| formula | space group | system | method | result |
|---|---|---|---|---|
| In2Al5As7 | No. 160 | - | PBEsol | incompressibility 67 GPa |
| ordered MgS0.8Te0.2 | No. 119 | ε_biax = -2% in the (001) plane | r2SCAN | volume 24 Å3/atom |
| ScZrV2P2 | I4mm | - | HSE06 | calculated E_g 0.0 eV |
| SrNbP2O8 | No. 12 | - | r2SCAN+D3(BJ)-ATM | volume 13 Å3/atom |
| KLiSe | No. 129 | - | rev-vdW-DF2 | calculated E_g 2.5 eV |
| CdZn3S2Se2 | No. 38 | fixed MgZn3S2Se2 cell | HSE06 | calculated E_g 2.3 eV |
| NaNbF6 | Fm-3m | on the lattice of InNbF6 | GW (G0W0@HSE06) | calculated E_g 11.4 eV |
| BaAu2SnTe4 | I222 | - | PET-OMat-S (machine-learned potential) | volume 36 Å3/atom |
| InGa4SbP4 | No. 8 | - | HSE06 | volume 23 Å3/atom |
| Al6P2AsSb3 | No. 156 | - | HISS+SOC | average electron effective mass 0.36 m_0 |
| MgZnSiO4 | Imma | - | r2SCAN | mass density 4.510 g cm⁻³; nearest-neighbor distance averaged over all atoms 1.838 Å; a 5.644 Å; b-axis lattice constant 5.761 Å; length of lattice vector c 8.233 Å; average distance from the Si site to its 6 nearest neighbors 1.824 Å |
| InScB2N4 | No. 121 | - | r2SCAN+D3(BJ) | ε_s 18 |